Q: What does PBEsol give for Al1 H2 Sc1 Te2 (Pmm2) (at 8 gigapascals)?
A: The longest distance from H to its first shell of neighbours is 1.932 Å and the change in volume is -11.98 %.

Task: estimate the PBEsol result for γ-AlH₃ (uniaxial strain ∥ [100]: +2%).
Answer: longest distance from H to its first shell of neighbours 1.758 Å and mean transverse strain -0.485 %

Task: estimate the PBEsol result for TaVH (Cm) (-1% biaxial strain in the (001) plane).
Answer: longest distance from H to its first shell of neighbours 1.930 Å and strain normal to the (001) plane 1.399 %

Q: What does r2SCAN+rVV10 give for PdN6H12O4 (C2/m) (+2.4% biaxial strain in the (001) plane)?
A: The longest distance from H to its first shell of neighbours is 1.018 Å and the strain normal to the (001) plane is -2.188 %.

Q: What does PBE+D3(BJ) give for NaBH8O7 (P-1) (+2% biaxial strain in the (001) plane)?
A: The longest distance from H to its first shell of neighbours is 1.000 Å and the strain normal to the (001) plane is -1.718 %.

Q: What does PBE+D3(BJ) give for H4 O3 Sr1 (Pmc2₁) (biaxially strained by +1.6% in the (100) plane)?
A: The longest distance from H to its first shell of neighbours is 1.015 Å and the strain normal to the (100) plane is -0.927 %.

Q: What does PBE give for goethite (HFeO₂)?
A: The longest distance from H to its first shell of neighbours is 0.990 Å.

Q: What does r2SCAN+D3(BJ) give for H2TeO4 (P212121) (-1.5% biaxial strain in the (001) plane)?
A: The longest distance from H to its first shell of neighbours is 1.008 Å and the strain normal to the (001) plane is 1.806 %.

Task: estimate the PBEsol result for Li2H2SeO5 (P21) (-2.4% uniaxial strain along [001]).
Answer: longest distance from H to its first shell of neighbours 0.996 Å and mean transverse strain 0.711 %